Within HSE06, CaMnCr4Se8 (space group F-43m) (+1% uniaxial strain along [111], other dimensions held) is found to have a largest spin moment on one atom of 4.569 μB, an energy relative to the unstrained cell of 0.745 meV/atom and a uniaxial stress, positive in tension of 1.030 GPa.

Within r2SCAN+D3(BJ)-ATM, Ga2Al2B3P7 (space group I-4m2) is found to have a theoretical smallest direct gap of 0.972 eV.

Within SG4, Sc3RhZn2 (space group P4/mmm) is found to have a density of states within about 0.4 eV of the Fermi level of 0.701 states/eV per atom.

Within PBEsol, La3ZnN3 (lanthanum zinc nitride) (space group P4/mmm) is found to have a volume of 17.6 Å³ per atom.

Within HSE12, AgCd2InSe2S2 (space group Fmm2) is found to have a theoretical smallest direct gap of 1.781 eV.

Ag2GaAlO4 (space group P-6m2) was studied in PBEsol, where its lowest optical phonon at the zone centre (negative if imaginary) equals 22.19 cm⁻¹, its mean electronic relative permittivity equals 6.180, its mean lattice thermal conductivity at 300 K equals 24.68 W/(m K), its lattice thermal conductivity across the c axis at 300 K equals 26.68 W/(m K), its mean lattice thermal conductivity at 300 K with a single isotope of each element equals 25.01 W/(m K) and its long-wavelength refractive index (mean over directions) equals 2.486.

Within PET-OMat-S (machine-learned potential), the Sr-Mg-Zn compound Sr2MgZn (space group R3m) is found to have a shear modulus (Hill average) of 8.86 GPa, a Young's modulus (Hill average) of 22.57 GPa, an elastic constant C11 of 31.65 GPa, an elastic constant C12 of 12.94 GPa, an elastic constant C13 of 10.37 GPa and an elastic constant C33 of 22.06 GPa.

Within LDA, BaLaCu2Sb2 (barium lanthanum copper antimonide) (space group P-3m1) (remark: doubtful: it includes the strain energy of another functional's geometry) is found to have a formation energy of -0.74 eV per atom.